{"compound": "InGaAl₂N₄", "space_group": "Pmm2", "method": "r2SCAN meta-GGA", "enthalpy of formation [eV atom⁻¹]": -0.95}
{"compound": "YRu₂Sb₂", "space_group": "I4/mmm", "method": "DFT (PBEsol)", "enthalpy of formation [eV atom⁻¹]": -0.39}
{"compound": "SnSi3O8", "space_group": "P-4", "method": "SevenNet-l3i5+D3(BJ) (machine-learned potential)", "enthalpy of formation [eV atom⁻¹]": -2.41}
{"compound": "MgAl₂Te₄", "space_group": "R-3m", "method": "r²SCAN+D3(BJ)", "enthalpy of formation [eV atom⁻¹]": -0.65}
{"compound": "Pt₅SiAs", "space_group": "P4/mmm", "method": "MACE-MPA-0 (machine-learned potential)", "enthalpy of formation [eV atom⁻¹]": -0.27}
{"compound": "Fr₂NaInF₆", "space_group": "Fm-3m", "method": "LDA+SOC", "enthalpy of formation [eV atom⁻¹]": -2.90}
{"compound": "K2Sn2Se5S", "space_group": "P1", "method": "r2SCAN meta-GGA", "enthalpy of formation [eV atom⁻¹]": -0.76}
{"compound": "Ba₂Ca₂AgAu₃Bi₄", "space_group": "Cm", "method": "HSE06 hybrid DFT", "remark": "doubtful: it includes the strain energy of another functional's geometry", "enthalpy of formation [eV atom⁻¹]": -0.79}